First-principles data

Calculations on Rh on Si's site in beta-Si3N4 in P63/m (charge +1, no free-carrier scattering, 1e20 defects/cm³, averaged over directions) with r²SCAN + T-matrix and Boltzmann transport (remark: this method missed its lab check on dopants that give free carriers; the defect's scattering is probably a little low; may not be converged in the phonon mesh; this method makes the pure crystal's conductivity far too high) yield a 1/κ_defective − 1/κ_pristine at 300 K of 11 m K/kW.